We ran r2SCAN on HSE06 geometries on Lu on the Hf site in monoclinic hafnium oxide (#14) (charge 0, spin 1/2, about C1 symmetry, nucleus: O with 3 Hf at 2.04 to 2.16 Å, 2.71 Å from the atom with the most spin) (remark: a lower, rearranged state exists; in a test radical the isotropic part was over 25% off the all-electron value) and found that its isotropic part of the ¹⁷O hyperfine tensor is -15.0 MHz and its ¹⁷O anisotropic hfi parameter (A∥ − a)/2 is -15.2 MHz. We ran r2SCAN on HSE06 geometries on a F interstitial adjacent to Ga on the Zr site in m-zirconia (charge -1, spin 1/2, about C1 symmetry, nucleus: O with 3 Zr at 2.05 to 2.11 Å, 4.59 Å from the atom with the most spin) (remark: this charge is never the stable one; in a test radical the isotropic part was over 25% off the all-electron value) and found that its isotropic part of the ¹⁷O hyperfine tensor is -5.96 MHz and its ¹⁷O anisotropic hfi parameter (A∥ − a)/2 is -3.78 MHz. When Sb on Ge's site next to a vacancy of Ge in rutile GeO2 (P42/mnm) (charge -2, spin 1/2, about C1 symmetry, nucleus: O with 2 Ge at 1.77 to 1.78 Å, 2.94 Å from the atom with the most spin) is calculated with r2SCAN on HSE06 geometries (remark: in a test radical the isotropic part was over 25% off the all-electron value), the isotropic part of the ¹⁷O hyperfine tensor is -8.91 MHz and the ¹⁷O anisotropic hfi parameter (A∥ − a)/2 is -5.13 MHz. We ran PBEsol on HSE06 geometries on Ta on the Hf site in HZO (#7) (polar orthorhombic phase, Hf and Zr in alternate (001) planes, charge -1, spin 1, about C1 symmetry, nucleus: O with 1 Hf at 2.09 Å, 1 Zr at 2.10 Å and 1 Ta at 2.11 Å, 2.11 Å from the atom with the most spin) and found that its isotropic part of the ¹⁷O hyperfine tensor is 3.42 MHz, its ¹⁷O anisotropic hfi parameter (A∥ − a)/2 is 0.81 MHz, its ¹⁷O CQ is 1.81 MHz and its integrated spin magnetization in the atom's Voronoi volume is 0.056 electrons. We ran DD-PBE0 on HSE06 geometries on a H interstitial adjacent to Hf on the Al site in theta-alumina (charge -1, spin 1/2, on the Al site with 6 O at a mean 1.93 Å, about Cs symmetry, nucleus: O with 3 Al at 1.79 Å, 3.27 Å from the atom with the most spin) and found that its isotropic part of the ¹⁷O hyperfine tensor is -10.7 MHz, its ¹⁷O anisotropic hfi parameter (A∥ − a)/2 is -1.69 MHz, its ¹⁷O CQ is 2.96 MHz and its integrated spin magnetization in the atom's Voronoi volume is 0.010 electrons. When N on O's site next to a vacancy of Mg in MgO (Fm-3m) (charge +1, spin 1, about Cs symmetry, nucleus: O with 5 Mg at 2.00 to 2.07 Å, 2.97 Å from the atom with the most spin) is calculated with PBEsol on HSE06 geometries, the isotropic part of the ¹⁷O hyperfine tensor is -2.00 MHz, the ¹⁷O anisotropic hfi parameter (A∥ − a)/2 is -1.96 MHz, the ¹⁷O CQ is 0.89 MHz and the integrated spin magnetization in the atom's Voronoi volume is 0.021 electrons. When Cd on the Si site in low quartz (silica) (charge +2, spin 2, about C2 symmetry, nucleus: O with 2 Si at 1.59 to 1.63 Å, 2.47 Å from the atom with the most spin, mean of 2 alike) is calculated with HSE06 (remark: a lower, rearranged state exists; the ground state is unsure), the isotropic part of the ¹⁷O hyperfine tensor is -1.43 MHz, the ¹⁷O anisotropic hfi parameter (A∥ − a)/2 is -4.75 MHz, the ¹⁷O CQ is -4.94 MHz, the quadrupolar asymmetry parameter ηQ is 0.76, the integrated spin magnetization in the atom's Voronoi volume is 0.102 electrons and the PAW-sphere s spin population of the atom is 0.002 electrons. When Y on the Zr site adjacent to Y on the Zr site in zircon-type ZrSiO4 (charge -1, spin 1/2, about Cs symmetry, nucleus: O with 1 Si at 1.68 Å and 2 Y at 2.34 to 2.47 Å, with the most spin) is calculated with DD-PBE0 on HSE06 geometries, the isotropic part of the ¹⁷O hyperfine tensor is -43.6 MHz, the ¹⁷O anisotropic hfi parameter (A∥ − a)/2 is -120 MHz, the ¹⁷O CQ is -13.9 MHz and the integrated spin magnetization in the atom's Voronoi volume is 0.797 electrons. We ran r2SCAN on HSE06 geometries on Co on Ti's site in rutile TiO2 (P42/mnm) (charge +1, spin 1, about C1 symmetry, nucleus: O with 3 Ti at 1.87 to 2.01 Å, 2.79 Å from the atom with the most spin) (remark: this charge is never the stable one; in a test radical the isotropic part was over 25% off the all-electron value) and found that its isotropic part of the ¹⁷O hyperfine tensor is -2.19 MHz and its ¹⁷O anisotropic hfi parameter (A∥ − a)/2 is -1.73 MHz. We ran PBEsol on HSE06 geometries on a Ga-site vacancy adjacent to Hf on the Ga site in monoclinic gallium oxide (charge 0, spin 1, on the Ga site with 4 O at a mean 1.84 Å and the Ga site with 4 O at a mean 1.84 Å, about C2h symmetry, nucleus: O with 2 Ga at 1.98 to 1.99 Å, with the most spin, mean of 2 alike) and found that its isotropic part of the ¹⁷O hyperfine tensor is -13.2 MHz, its ¹⁷O anisotropic hfi parameter (A∥ − a)/2 is -57.0 MHz, its ¹⁷O CQ is -11.5 MHz and its integrated spin magnetization in the atom's Voronoi volume is 0.793 electrons. When P on the Si site adjacent to Al on the Si site in hafnon (hafnium silicate) (charge -1, spin 1/2, about C1 symmetry, nucleus: O with 1 P at 1.60 Å and 2 Hf at 2.24 to 2.27 Å, 1.6 Å from the atom with the most spin) is calculated with r2SCAN on HSE06 geometries (remark: this charge is never the stable one; in a test radical the isotropic part was over 25% off the all-electron value), the isotropic part of the ¹⁷O hyperfine tensor is -16.8 MHz and the ¹⁷O anisotropic hfi parameter (A∥ − a)/2 is -3.69 MHz. When N on O's site next to a vacancy of In in bixbyite In2O3 (Ia-3) (charge 0, spin 1, on the In site with 6 O at a mean 2.19 Å, about C1 symmetry, nucleus: O with 4 In at 2.17 to 2.22 Å, 2.91 Å from the atom with the most spin) is calculated with r2SCAN on HSE06 geometries (remark: in a test radical the isotropic part was over 25% off the all-electron value), the isotropic part of the ¹⁷O hyperfine tensor is -8.27 MHz and the ¹⁷O anisotropic hfi parameter (A∥ − a)/2 is -1.65 MHz.